DFT results

## orthorhombic ScGeSi [Cmcm, #63], wavelength: 633, thickness: 10
PBEsol, for the best-conducting or the mean polarisation results
lowest plasmon energy for the most conductive or the average polarisation: 16.53 eV

## tetragonal LiAgSr₂O₄ [P4/mmm, #123]
r2SCAN meta-GGA results
theoretical E_P at the smallest direct gap: 0.00 eV
theoretical absorption onset offset E_onset − E_g: 0.88 eV